DFT results

- non-crystalline SiO2, one NH3 molecule, guest at the saddle point in one glass model's migration bottleneck, inside a ring with 9 Si and 9 O members, centred 2.17 Å from the nearest atom before gas insertion, tightest contact H to O 2.05 Å: r2SCAN+rVV10 (remark: a learned potential made the glass) sum of the net Bader charges of the molecule's atoms 0.05 e, internuclear distance of the longest bond in the molecule 1.021 Å, max. glass-atom displacement 0.53 Å, energy cost of deforming the glass 0.82 eV
- organosilicate glass (SiCOH) with two methyl groups to three Si (modelled as Si27C18O45H54), one CH4 molecule, at one cell's lowest site, centred 2.58 Å from the nearest atom of the undisturbed glass, closest contact H to H 2.34 Å, at rest: r2SCAN+rVV10 (remark: the glass is a bond-switching model) sum of the net Bader charges of the molecule's atoms 0.00 e, internuclear distance of the longest bond in the molecule 1.092 Å, max. glass-atom displacement 0.26 Å, energy cost of deforming the glass 0.02 eV
- hydrogenated amorphous carbon (a-C:H) with 36% H (modelled as C96H54), one NH3 molecule, at one cell's lowest site, centred 2.31 Å from the nearest atom of the undisturbed glass, closest contact H to H 2.04 Å, at rest: r2SCAN+rVV10 (remark: the glass is a bond-switching model; for the intact gas, which may also react with the glass) sum of the net Bader charges of the molecule's atoms -0.01 e, internuclear distance of the longest bond in the molecule 1.022 Å, max. glass-atom displacement 0.11 Å, energy cost of deforming the glass 0.02 eV
- organosilicate glass (SiCOH) with 25% of the bridging O atoms replaced by CH2 (Si32C16O48H32 supercell), one CH4 molecule, bottleneck in one amorphous cell, ringed by 10 Si, 3 C and 7 O atoms, centred 1.65 Å from the closest atom of the unperturbed matrix, shortest contact d(H–H) = 1.86 Å, at the TS: r2SCAN+rVV10 (remark: the glass is a bond-switching model) sum of the net Bader charges of the molecule's atoms -0.01 e, internuclear distance of the longest bond in the molecule 1.093 Å, max. glass-atom displacement 0.93 Å, energy cost of deforming the glass 0.72 eV
- amorphous SiCN:H dielectric whose H atomic fraction is 21% (represented by Si46N32C26H28), one HCl molecule, bottleneck in one amorphous cell, ringed by 11 Si, 5 C and 6 N atoms, centred 1.77 Å from the closest atom of the unperturbed matrix, shortest contact d(H–H) = 1.42 Å, at the TS: r2SCAN+rVV10 (remark: the glass is a bond-switching model; for the intact gas, which may also react with the glass) sum of the net Bader charges of the molecule's atoms -0.05 e, bond length of the molecule 1.314 Å, max. glass-atom displacement 0.64 Å, energy cost of deforming the glass 0.63 eV
- non-crystalline Si4O5N2, one H2O molecule, at one cell's bottleneck, in a ring of 6 Si, 3 N and 3 O atoms, centred 1.77 Å from the nearest atom of the undisturbed glass, closest contact H to N 1.87 Å, at the transition state: r2SCAN+rVV10 (remark: a learned potential made the glass; for the intact gas, which may also react with the glass) sum of the net Bader charges of the molecule's atoms -0.03 e, internuclear distance of the longest bond in the molecule 0.971 Å, max. glass-atom displacement 0.75 Å, energy cost of deforming the glass 0.57 eV
- Si22C22O33H66 model of organosilicate glass (SiCOH) with a methyl-to-silicon ratio of 1, one H2O molecule, saddle-point configuration at one amorphous cell's bottleneck, nearest atom 1.41 Å from the bottleneck center in the gas-free matrix, minimum penetrant–matrix distance H–O 2.10 Å: r2SCAN+rVV10 (remark: the glass is a bond-switching model) sum of the net Bader charges of the molecule's atoms 0.00 e, internuclear distance of the longest bond in the molecule 0.971 Å, max. glass-atom displacement 1.38 Å, energy cost of deforming the glass 0.38 eV